Simulation summary

substitutional Rh replacing one Si atom in the outermost plane of the Si-terminated C49-TiSi2(021) surface, a < c < b setting, Rh displaced off-site by rev-vdW-DF2 (remark: this method missed its lab check on pure metals; the real surface would probably be partly covered by its own adatoms; not fully relaxed) → Rh-for-Si substitution energy vs. solid rhodium and silicon 0.32 eV, seg. energy (ref. like site at depth 5.4 Å, negative favors this site) -0.38 eV
the reaction IrCp(CO)2* + O* → IrCp(CO)* + CO2* on Ir(100) by RPBE//rev-vdW-DF2 (remark: this method puts whole depositions too far uphill; an adsorbate's ring lies on the surface, and has nearly left its metal) → ΔE_rxn (species adsorbed separately) 0.62 eV
h-boron nitride, defect pair of an Al-for-B substitution and a N antisite on the B site, at the measured lattice, charge +1, spin 1/2, about C1 symmetry, nucleus: B with 3 N at 1.43 to 1.48 Å, 2.47 Å from the atom with the most spin by r2SCAN on HSE06 geometries (remark: in a test radical the isotropic part was over 25% off the all-electron value) → isotropic ¹¹B hyperfine coupling constant -3.81 MHz, A_dip(¹¹B) (A∥ = A_iso + 2A_dip) 0.76 MHz
aluminum nitride, defect pair of a Hf-for-Al substitution and H in an interstitial position, charge -1, spin 1/2, about C1 symmetry, nucleus: Al with 4 N at 1.88 to 1.95 Å, 3.01 Å from the atom with the most spin by r2SCAN on HSE06 geometries (remark: the isotropic part lacks core polarization) → ²⁷Al isotropic hyperfine coupling constant 5.21 MHz, ²⁷Al anisotropic hyperfine constant b (A∥ = a + 2b) 8.98 MHz